Computed values

We ran r²SCAN with spin–orbit coupling on p-type conduction in AlScSr₂Se₅ (Cmc2₁) and found that its absolute Seebeck coefficient S(T = 600 K) at doping level N = 1e+18 cm⁻³ is 608 uV/K, its absolute Seebeck coefficient S(T = 600 K) at doping level N = 1e+19 cm⁻³ is 411 uV/K, its absolute Seebeck coefficient S(T = 600 K) at doping level N = 1e+20 cm⁻³ is 225 uV/K and its absolute Seebeck coefficient S(T = 600 K) at doping level N = 1e+21 cm⁻³ is 79 uV/K. We ran DFT-r2SCAN on the Ga 2p level in Ga₃Rh₂Ca (Cmcm) (reference: gallium, in space group 64) and found that its core-level binding energy referenced to the Fermi level is 1116.15 eV, its core-level binding energy shift is -0.25 eV, its initial-state contribution to the binding energy shift is -0.32 eV and its core-level shift due to final-state effects is 0.07 eV. When CuCo₂P₂O₈ (P1̄) is calculated with r²SCAN+U (remark: without LO-TO splitting), the highest Γ-point phonon frequency is 1088 cm^-1. When holes in SrGeOSe2 (P212121) is calculated with r²SCAN with spin–orbit coupling, the absolute Seebeck coefficient S(T = 600 K) at doping level N = 1e+18 cm⁻³ is 640 uV/K, the absolute Seebeck coefficient S(T = 600 K) at doping level N = 1e+19 cm⁻³ is 443 uV/K, the absolute Seebeck coefficient S(T = 600 K) at doping level N = 1e+20 cm⁻³ is 254 uV/K and the absolute Seebeck coefficient S(T = 600 K) at doping level N = 1e+21 cm⁻³ is 110 uV/K.